Within HSE06-D3(BJ)//r2SCAN+rVV10 with a ωB97M-V cluster correction, the reaction O-In(NMe2)2* + NH3 → O-In(NH2)(NMe2)* + HNMe2 (co-reactant's ligand exchange; following O-H* + In(NMe2)3 → O-In(NMe2)2* + HNMe2; the grafted In is bonded to one O and one OH of the surface) on α-cristobalite SiO2(101) surface with 4.9 single silanol groups/nm² (1.63 nm² cell) (remark: not checked against measurements; the starting surface has a lower form) is found to have a binding energy of the reactant to the surface (negative if bound) of -0.87 eV, a ΔE from infinitely separated reactants to infinitely separated products of 0.73 eV, a pre-desorption reaction energy E_rxn (vs. separated reactants) of -0.59 eV and a ΔE for desorption of the volatile product of 1.32 eV.

Within r²SCAN, an O atom (bonded to 2 Ga and 1 Zn; 3.44 Å from the defect) at interstitial H (charge -1; as a hydroxyl; nearest metals Ga at 2.4 Å, Zn at 2.4 Å, Ga at 2.5 Å, Ga at 2.5 Å and In at 2.8 Å) in non-crystalline In–Ga–Zn oxide with [In]:[Ga]:[Zn] = 1:4:1 (remark: such values missed their lab check; a learned potential made the glass; metals trap two of the electrons, and in HSE06 such forms are almost never as stable as charge +1) is found to have a ¹⁷O QCC (C_Q) of 5.23 MHz and a quadrupolar asymmetry of 0.78.

An O atom (neighbours Zn at 1.81 Å (which has 3 O), Zn at 1.88 Å (4 O), Zn at 2.06 Å (4 O), Zn at 2.07 Å (4 O); 2.76 Å from the defect) at an O vacancy (charge +2; the missing O was bonded to 1 In and 3 Zn; nearest metals Zn at 2.4 Å, In at 2.4 Å, Zn at 2.5 Å, Zn at 2.7 Å and Zn at 2.9 Å) in amorphous In-Zn mixed oxide with a molar In-to-Zn ratio of 1:3 (1 eV broadening, energy scale calibrated to ZnO's measured peak) was studied in LAK with a full core hole on r2SCAN geometries (remark: not checked against measurements; a learned potential made the glass), where its maximum cross section σ_max of the sole O K-edge absorption peak equals 1.08 Mb.

the reaction Al(CH3)2Cl* → Al(CH3)2* + Cl* on Al-terminated Al3Ta(110) precovered with 8.6 CH3O per nm² (1.4 nm² cell) was studied in harmonic transition-state theory on r2SCAN+rVV10//rev-vdW-DF2 (remark: the same calculation in rev-vdW-DF2 missed its lab check on clean surfaces' barriers; the layer has a lower arrangement that the search missed; the saddle has no imaginary mode on a rigid slab; the surface itself rearranges; the layer rearranges into a higher form than its reference, and a lower one may exist; may be too fast, as any rise to the separated fragments isn't counted), where its log10 of the reactive sticking probability at 300 °C, assuming no blocking by the layer equals -21.6.

an added Ru atom in a-MgAl2O4 (charge +3, Fermi level at mid-gap, mean over cells' lowest sites) was studied in r2SCAN+rVV10 on r2SCAN geometries (remark: not checked against measurements; a learned potential made the glass), where its heat of solution relative to bulk Ru equals 4.94 eV and its insertion energy relative to an isolated Ru atom equals -1.73 eV.

Within r2SCAN with HSE06 band edges, Ba on Zr's site in HfZrO4 (P-1) (an ordered alloy) (remark: the host's gap may be too narrow; the carriers probably lie mostly on the host's atoms) is found to have a (4+/0) defect level above the top of the valence band of 0.76 eV and a (4+/0) defect level below the bottom of the conduction band of 4.62 eV.

An ordered monolayer of the carboxylic acid C13H10O2 (R-COOH → RCOO* + ½ H2, R = biphenyl-4-yl) on bare Ni(111) substrate was studied in optB88-vdW on rev-vdW-DF2 geometries (remark: this kind of calculation missed its lab check), where its most favourable monolayer density in terms of energy per molecule (of 3.21, 3.85 and 4.81) equals 4.81 molecules/nm².

Within rev-vdW-DF2, the band of the symmetric Ru-N stretch of N bonded to two C and two Ru (mixed with the motion of the slab's own bonds; one mode per cell) at the reacting site before the step SiMe3* → SiMe2* + Me* (earlier: SiMe3(NMe2) dissociates at its bond to NMe2) on adsorbate-free Ru(0001) (1.0 nm² cell) is found to have an average length of the bonds undergoing the stretching vibration of 2.157 Å.

Within DD-r2SCAN + one-dimensional multiphonon theory with HSE06 coupling, V_{Al}–V_{N} in 2H-AlN (net spin 0 μB at charge 0 and 1 μB at charge -1) (remark: a lower electronic state was found; depends on where the coupling is taken; such values missed their lab check badly, and real capture can be far faster) is found to have a direct nonradiative multiphonon electron capture cross section at room temperature, initial charge state 0 of 3.9e-24 cm².

Within RPBE, an N dangling bond (backed by two Si and one Ga) near the interface of Si3N4 on the polar faces of Al0.25Ga0.75N (1.5 Å into the amorphous Si3N4 from interface 1, the metal face, (0001), of Al0.25Ga0.75N against Si3N4, total charge 0, reaction: N-H + H′2 → N-H′ + HH′) (remark: one path at one site in one model; not checked against measurements) is found to have an activation barrier in the forward direction of 1.45 eV, a reverse barrier of 1.45 eV and an EFS − EIS of 0.00 eV.

In2O3 (Ia-3) with As on 3.12% of the In sites (9.5×10²⁰ cm⁻³) (periodic array of neutral dopants, site beside 6 O, at the undoped r2SCAN lattice, site symmetry 1, no spin-orbit coupling) was studied in HSE06 on r2SCAN geometries (remark: not checked against measurements; another form is close in energy, and other methods may prefer it), where its calculated band centre of the second-lowest impurity band in the band gap above the VBM equals 1.52 eV, its calculated bottom of the second-lowest impurity band in the gap above the valence band edge equals 1.31 eV, its calculated upper edge of the second-lowest in-gap impurity band relative to the VBM equals 1.55 eV, its filling fraction of the second-lowest in-gap impurity band equals 100 %, its fraction on the arsenic atom of the second-lowest impurity band in the gap equals 27 % and its arsenic-neighbour weight of the 2nd-lowest impurity band in the gap equals 57 %.

F on O's site next to Ga on Mg's site in MgO (Fm-3m) (charge +1, spin 1/2, about C4v symmetry, nucleus: O with 6 Mg at 2.07 to 2.14 Å, 3.67 Å from the atom with the most spin, mean of 4 alike) was studied in r2SCAN on HSE06 geometries (remark: this charge is never the stable one), where its ¹⁷O nuclear quadrupole coupling e²Qq/h equals -0.33 MHz and its site spin magnetisation (Voronoi-cell integration) equals 0.003 electrons.

Within r²SCAN, a Zn atom (bonded to 5 O at 1.99 to 2.40 Å) in non-crystalline In–Ga–Zn oxide with [In]:[Ga]:[Zn] = 1:3:6 (defect-free, quenched sample 8) (remark: such values missed their lab check; a learned potential made the glass) is found to have a ⁶⁷Zn quadrupolar coupling constant C_Q of 9.7 MHz and a quadrupolar asymmetry of 0.35.

Within RPBE//r2SCAN+rVV10, a neutral Be atom on Ga's site in H-covered GaN(000-1) (H on three top atoms in four, 1.05 nm² cell) (remark: r2SCAN+rVV10 missed its lab check; may include the trapping of the dopant's carrier; the polar slab has an unscreened field) is found to have a ΔE_seg(L6→L2), negative for favourable segregation of -0.63 eV and a segregation energy from layer 6 to layer 4, negative if favorable of 0.00 eV.

a missing O atom with added H near the Al2O3-on-As-terminated-In0.5Ga0.5As(001) interface (1.8 Å into the amorphous Al2O3 from interface 1, the upper As-terminated (001) face of In0.5Ga0.5As against Al2O3) was studied in HSE (remark: one site in one model; a metastable level; the glass itself may hold the carrier; this method missed its lab check), where its 0/-1 trap level above the In0.5Ga0.5As valence band edge equals 0.40 eV.

Within r²SCAN, one impact of a neutral 50 eV Ar atom on rearranged a-Si3N4 slab with NH2 and NH species (incident at 55° from the normal, on a line that passes 1.34 Å from H 2.4 Å below the top and 1.36 Å from N 3.0 Å below the top, slab at 0 K, at the moment of the greatest force on the projectile) (remark: not checked against measurements; one trajectory, not a mean; a learned potential made the glass) is found to have a potential energy U, with U = 0 for the slab at rest and the projectile infinitely far away of 22.34 eV.